DFT results

Compound; Space group; System; Method; Remark; Result
amorphous In-Ga-Zn oxide (In:Ga:Zn = 2:2:1); -; "In atom (bonded to 5 O and 1 H; to 5 O without the defect; 1.86 Å from the defect) at interstitial H (charge -1; as H on metal; nearest metals Ga at 1.8 Å, In at 1.9 Å, Ga at 2.8 Å, In at 3.1 Å and In at 3.3 Å)"; LAK on r2SCAN geometries; "such values missed their lab check, which had only other elements; a learned potential made the glass; usually not the lowest form at this charge"; C_Q(¹¹⁵In) -232 MHz
gaseous Zr(OtBu); -; name: (tert-butoxo)zirconium; binary-encounter-Bethe (BEB) theory on Hartree-Fock orbitals with an ωB97M-V threshold; "not checked against measurements; Hartree-Fock's electronic state may differ from DFT's"; "total EI cross section (8 eV) 1.40 Å²; total EI cross section (10 eV) 2.76 Å²; total EI cross section (12 eV) 3.84 Å²; total EI cross section (15 eV) 5.49 Å²; total EI cross section (20 eV) 8.88 Å²; total EI cross section (30 eV) 13.5 Å²"
Li substituting for Ta in amorphous Ta4N5; -; average over sites; r2SCAN; "not checked against measurements; a learned potential made the glass"; substitution energy relative to bulk Li and bulk Ta -0.12 eV
non-crystalline InGaZnO4; -; "O atom (bonded to 1 Ga and 2 Zn; to 1 Ga and 3 Zn without the defect; 2.48 Å from the defect) at an O vacancy (charge +2; the missing O was bonded to 1 In, 2 Ga and 1 Zn; nearest metals In at 2.3 Å, Zn at 2.3 Å, Ga at 2.4 Å, Ga at 2.7 Å and Ga at 2.9 Å)"; r2SCAN; "such values missed their lab check; a learned potential made the glass; includes a lasting rearrangement of the glass; the sign means little, as η is near 1"; "electric quadrupole coupling constant C_Q of the O-17 nucleus -3.26 MHz; quadrupolar asymmetry parameter ηQ 0.99"
TiN (100), bare; -; reaction Si(nBu)(OH)3 → Si(nBu)(OH)2* + OH* (Si(nBu)(OH)3 = butyltrihydroxysilane), 1.16 nm² slab cell, gas phase at 10 Pa; transition-state theory on optB88-vdW//r2SCAN+rVV10; "r2SCAN+rVV10 missed its lab check on sticking probabilities; the product can fall back, so it assumes a further step that takes 1 s; with estimated vibrations"; "log10 of the net turnover frequency in s⁻¹ at 150 °C, neglecting competing reactions -3.4; log10 of the net turnover frequency in s⁻¹ at 250 °C, neglecting competing reactions -2.6; log10 of the net turnover frequency in s⁻¹ at 350 °C, neglecting competing reactions -4.3; log10 of the net turnover frequency in s⁻¹ at 450 °C, neglecting competing reactions -5.9"
amorphous oxide of In and Zn in the atomic ratio 2:1; -; "H atom (neighbours Zn at 1.70 Å (which has 4 O), Zn at 1.82 Å (4 O), In at 2.33 Å (4 O); nearest O at 2.59 and 2.76 Å) at an O vacancy holding one H (charge 0; as H on metal; the missing O was bonded to 2 In and 1 Zn; nearest metals In at 2.0 Å, In at 2.0 Å, Zn at 3.0 Å, Zn at 3.3 Å and In at 3.7 Å)"; HSE06 on r2SCAN geometries; "not checked against measurements; a learned potential made the glass; it may ionize in a larger cell; this form is never the stable one in HSE06"; "Fermi contact term of the ¹H hyperfine interaction 38.2 MHz; principal hyperfine parameter Aii of ¹H (smallest in magnitude) 35.2 MHz; A_mid(¹H) (hyperfine principal value of intermediate magnitude) 36.0 MHz; ¹H hyperfine coupling tensor principal component (largest in magnitude) 43.5 MHz"
bare Ru(0001) surface; -; "surface Ru atom (bonded to 9 Ru, and to Cl of the adsorbate; level with the adsorbate-free surface's top heavy atom; one of 5 alike) beside the adsorbed product of the step TaCl5 → TaCl4* + Cl*, 0.99 nm⁻² coverage"; r2SCAN ΔSCF on r2SCAN+rVV10 geometries; "its lab check passed, but had no case like this; the product may have lower forms"; "Ru 3d5/2 BE (vs. EF, one-point calibration to experiment) 279.73 eV; ΔEB(Ru 3d5/2) relative to the substrate line -0.26 eV; Ru 3d5/2 initial-state shift vs. the substrate line -0.21 eV; relaxation contribution to the Ru 3d5/2 chemical shift with respect to the substrate peak -0.05 eV"
SiH2(NEt2)2 adsorbed on hydroxylated monoclinic HfO2(-111), with 2.3 terminal OH, 2.3 bridging OH and 2.3 H2O per nm²; -; associative (non-dissociative) adsorption at 0.57 nm⁻²; HSE06-D3//r2SCAN+rVV10; not checked against measurements; E_slab+ads − E_slab − E_ads,free -1.22 eV
As(NMe2)3 adsorbed on hydroxylated α-Al2O3(0001), with 15.3 bridging OH per nm²; -; associative (non-dissociative) adsorption at 0.73 nm⁻²; ωB97M-V//r2SCAN+rVV10; not checked against measurements; E_slab+ads − E_slab − E_ads,free -0.91 eV
SiCl3N(CH3)2 adsorbed on Si-terminated NbSi2(10-12); -; -; r2SCAN+rVV10//rev-vdW-DF2; the same calculation in rev-vdW-DF2 missed its lab check; "chemisorption or physisorption energy (negative if bound) -0.72 eV; formation energy w.r.t. CH4(g), NH3(g), SiH4(g), HCl(g) and H2(g) -1.73 eV"
CH2NH2* → CH2* + NH2* on Ir(111); -; -; harmonic transition-state theory on optB88-vdW//rev-vdW-DF2; the same calculation in rev-vdW-DF2 missed its lab check on barriers; "log10(k1/s⁻¹), forward step, T = 200 °C -4.7; log10(k1/s⁻¹), forward step, T = 300 °C -1.4; log10(k1/s⁻¹), forward step, T = 400 °C 0.9; base-10 logarithm of the per-site reverse rate constant in s⁻¹ at 300 °C and unit coverages 0.6"
OH-terminated amorphous SiO2 (4.1 OH nm⁻²); -; "band of the Si-O stretch of O bonded to Mo and Si (mixed with the symmetric Mo-O stretch of O bonded to Mo and Si; one mode per cell) at the reacting site after the step O-H* + O-MoCl4* → (O)2MoCl3* + HCl (earlier: MoCl5 binds at O-H and loses Cl as HCl), cell area 1.5 nm²"; r2SCAN+rVV10; "one small patch, and a learned potential made the glass; the product may have lower forms"; "mean bond length ⟨r⟩ of the stretching bonds 1.643 Å; interatomic force constant along the bond axis, from the Cartesian Hessian 18.8 eV/Å²; portion of the band attributable to the stated motion 33 %"
an adlayer of NO on Mo(111); -; 1.2 nm² cell; RPBE//rev-vdW-DF2; -; "average chemisorption or physisorption energy per adsorbate at 0.8 per nm², negative if bound -2.71 eV; average chemisorption or physisorption energy per adsorbate at 3.3 per nm², negative if bound -2.83 eV; average chemisorption or physisorption energy per adsorbate at 7.5 per nm², negative if bound -2.49 eV; average chemisorption or physisorption energy per adsorbate at 9.2 per nm², negative if bound -2.31 eV"
vapor-phase ligand metathesis of ScBr3 with AlI3 giving ScBr2I and AlBrI2; -; -; PBE0-D3(BJ)//ωB97X-D3(BJ); not checked against measurements; molar reaction enthalpy ΔrH at T = 298 K 3.5 kJ/mol
the aqueous oxidation of the Ge-Si bond of GeH(GeH3)(SiH3)-SiH3 (a cluster model of SiGe) by HO2⁻; -; 3 further explicit waters, etchant at 1 mol/L, multistep oxidation; ωB97M-V/SMD//B3LYP-D4; "this method missed its lab check; ωB97M-V's barriers for Ge and SiGe are far above those from measured etch rates"; "Gibbs free energy of activation ΔG‡ at 25 °C for the greatest climb from the reactants or any previously reached minimum 42.6 kJ/mol; log10 of the pseudo-first-order Eyring rate constant per bond in s⁻¹ at 25 °C and 1 mol/L etchant 5.3; decimal logarithm of the second-order Eyring rate coefficient per bond in dm³ mol⁻¹ s⁻¹ at 25 °C and infinite dilution 5.3"
5-layer stack of WS2 in AbA BaB CbC BcB CbC stacking; -; stacking notation starts at the bottom, capitals mark anions; rev-vdW-DF2 with spin-orbit coupling; not checked against measurements; "CB edge position (0.53 of the way from the zone centre to K) vs. top vacuum level -4.356 eV; fraction of the CBM probability density in layer 1 from the bottom 4 %; fraction of the CBM probability density in layer 2 from the bottom 22 %; fraction of the CBM probability density in layer 3 from the bottom 45 %; fraction of the CBM probability density in layer 4 from the bottom 18 %; fraction of the CBM probability density in layer 5 from the bottom 12 %"
gas-phase reaction CH3CH(CH3)CH(CH3)CH3 → 2 CH3CHCH3; -; -; a collision-limit estimate on CCSD(T)//PBE0-D3(BJ) with Lindemann falloff; not checked against measurements; decadic logarithm of the maximum rate coefficient in s⁻¹ at 300 °C in 100 Pa of N2 -11.2
the aqueous reaction H2O2 + GeH(OH)2(SiH3) → H2O + Ge(OH)3(SiH3); -; undissociated molecules at 1 mol/L in pure water, no explicit solvent; PBE0-D3(BJ)/SMD//B3LYP-D4; checked against only a few measurements; reaction free energy at 25 °C -377.8 kJ/mol
the gas-phase reaction ZnHF → Zn + HF; -; -; transition-state theory on CCSD(T)//PBE0-D3(BJ); not checked against measurements; "decadic logarithm of k∞ in s⁻¹ at a temperature of 200 °C -16.3; decadic logarithm of k∞ in s⁻¹ at a temperature of 300 °C -11.0; decadic logarithm of k∞ in s⁻¹ at a temperature of 400 °C -7.3"
P21/c Hf0.5Zr0.5O2 with 6.25% of the cations replaced by Te; -; no applied stress, one SQS realization with cell contents Hf15Zr15Te2O64; LDA; -; "⟨ε^S⟩, static relative permittivity 19.8; smallest principal component of the clamped static dielectric tensor 16.7; intermediate principal low-frequency dielectric constant at constant strain, ionic plus electronic 20.9; maximum principal static dielectric constant, strain-clamped 21.8"
polar orthorhombic (Pca21) ZrO2 with Y on 6.25% of the cation sites and Ta on 6.25% of the cation sites; -; (001) film at -2% biaxial strain, one quasi-random Zr28Y2Ta2O64 cell, uniform polarization reversal with the polar and spacer layers swapping roles; LDA; "the same calculation in r2SCAN+rVV10 missed its lab check; real films switch at far lower fields"; "ideal coercive field from the steepest point of the switching energy profile, forward 9.2 MV/cm; intrinsic coercive field for backward switching, from the steepest slope of the energy path 10.0 MV/cm"
amorphous Ga-Zn oxide (Ga:Zn = 1:5); -; O atom (bonded to 4 Zn at 1.91 to 2.00 Å), defect-free, quenched sample 1; r2SCAN; "such values missed their lab check; a learned potential made the glass"; "electric quadrupole coupling constant C_Q of the O-17 nucleus 1.40 MHz; quadrupolar asymmetry parameter ηQ 0.21"
AlI4* → AlI3* + I* on the Al-terminated Al3Ta(110) surface; -; -; harmonic transition-state theory on r2SCAN+rVV10//rev-vdW-DF2; the same calculation in rev-vdW-DF2 missed its lab check on barriers; base-10 logarithm of the per-site reverse rate constant in s⁻¹ at 300 °C and unit coverages 4.5
wurtzite GaN; -; tin interstitial, in the lowest-lying minimum on its diffusion path; PBEsol; "a rival form or path lies close; not checked against measurements"; "trace of the relaxation volume tensor for q = +2, EF at the VBM 27.4 Å3; relaxation volume of the defect with charge +2, electron chemical potential at the CBM 38.6 Å3"
the gas-phase dissociative ionization e⁻ + PdH2 → PdH⁺ + H + 2 e⁻; -; -; CCSD(T)//ωB97X-D3(BJ); "not checked against measurements; a species has a lower, rearranged form"; thermodynamic energy threshold E_thr at 0 K 9.59 eV
free-standing (001) slab of tetragonal (P42/nmc) Hf0.5Zr0.5O2 with 6 cation layers; -; indexed on a 3.6 × 3.6 × 5.2 Å cell, Hf and Zr in alternate planes, at +3% biaxial strain, bare, held to its symmetry; r2SCAN+rVV10; "this method missed its lab check; keeps its phase only while its symmetry is held"; "cation interlayer relaxation Δd_1,2 vs. bulk (counted from the surface inward, top and bottom averaged) 2.5 %; cation interlayer relaxation Δd_2,3 vs. bulk (counted from the surface inward, top and bottom averaged) 1.9 %; cation interlayer relaxation Δd_3,4 vs. bulk (counted from the surface inward, top and bottom averaged) 0.6 %"
the reaction CH3O* → HCHO* + H* on Si-terminated tetragonal MoSi2(112); -; -; optB88-vdW//rev-vdW-DF2; not checked against measurements; reaction energy relative to isolated adsorbed species, without coadsorbate interactions 0.34 eV
the asymmetric 35.4° grain boundary (1 -4 1)/(-11 -4 5) (Σ27) in L12 Al3Lu; -; -; LAK + Landauer transport; the same calculation in r2SCAN missed its lab check on pure metals' clean boundaries; "area-normalized resistance 1.77 fΩ m²; electron reflection coefficient R (mean), (1 -4 1) side incidence 50.4 %; electron reflection coefficient R (mean), (-11 -4 5) side incidence 49.6 %; Landauer–Büttiker conductance per unit area 0.2827 ×10¹⁵ S/m²"
Si-terminated HfSi(210) (lattice constants b < c < a) with adsorbed SiH3I; -; -; rev-vdW-DF2; some starts fell apart, so it may be short-lived; "ΔZPVE on adsorption -0.01 eV; sum of net atomic Bader charges over the adsorbate -0.79 e; adsorption-induced work function change at a coverage of one adsorbate per 1.07 nm² 0.22 eV; highest harmonic vibrational frequency of the adsorbate 2159 1/cm"
clean Al-adatom AlN(0001)-(2×2) surface; -; "reaction GeH4(g) → GeH3* + H* (dissociative adsorption; GeH3 goes to the Al rest atom and H to the Al adatom) at an adatom and the nearest rest atom (bare Al and bare Al), 1.00 nm² surface cell"; RPBE//r2SCAN+rVV10; "r2SCAN+rVV10 missed its lab check on barriers; one fragment hasn't reached its own site; other bonds change too; the product isn't quite the equation's"; backward reaction barrier 1.31 eV
VSi2; P6222; off-center B on V's site; RPBE + defect scattering theory; "not checked against measurements; only the initial slope, as a whole at.% may add far less"; orientationally averaged specific residual resistivity (dilute limit) 61.5 μΩ cm per at.%
Si-terminated TiSi(210) (lattice constants b < c < a) with adsorbed SiI2N(CH3)2; -; -; rev-vdW-DF2; some starts fell apart, so it may be short-lived; "sum of net atomic Bader charges over the adsorbate -0.65 e; adsorption-induced work function change at a coverage of one adsorbate per 0.97 nm² -0.31 eV; highest harmonic vibrational frequency of the adsorbate 3033 1/cm"